Compound, Case, Functional, Remark, Result
adsorbed SiH3SiH2 on the silicon-terminated (111) surface of C54-phase TiSi2 already bearing 5.9 iodine adatoms per square nanometer, lateral cell area: 1.36 nm², rev-vdW-DF2, "the layer rearranges into a higher form than its reference, and a lower one may exist; the layer has a lower arrangement that the search missed", "minimum Si-Si bond length between adsorbate and surface 2.35 Å; d_min(Si–Ti), adsorbate Si to surface Ti 2.86 Å; d_min(H–Ti), adsorbate H to surface Ti 2.00 Å; d_max(Si-H) within the adsorbate 1.56 Å; d(Si–Si) in the adsorbate 2.35 Å"
"SiH3(ads) on (Ni,Si)-terminated NiSi(111) with Cl preadsorbed at 6.9 nm⁻²", lateral cell area: 1.16 nm², rev-vdW-DF2, -, "minimum Si-Si bond length between adsorbate and surface 2.33 Å; d_min(Si–Ni), adsorbate Si to surface Ni 2.41 Å; d_min(H–Ni), adsorbate H to surface Ni 1.63 Å; d_max(Si-H) within the adsorbate 1.60 Å"
SiH2 adsorbed on Ni-terminated δ-Ni2Si(100) (axes b < a < c) precovered with 13.4 Si per nm², 1.05 nm² cell, rev-vdW-DF2, -, minimum Si-Si bond length between adsorbate and surface 2.39 Å; d(Si–H) in the adsorbate 1.50 Å
SiH3SiH2 adsorbed on Si-terminated Mo3Si(110) precovered with 17.0 O per nm², 1.35 nm² cell, rev-vdW-DF2, the surface itself rearranges; the layer rearranges into a lower form than its reference; the layer has a lower arrangement that the search missed; the search may have missed a lower arrangement of the layer; may include a further rebuilding of the surface, minimum Si-Si bond length between adsorbate and surface 2.33 Å; d_max(Si-H) within the adsorbate 1.50 Å; d(Si–Si) in the adsorbate 2.35 Å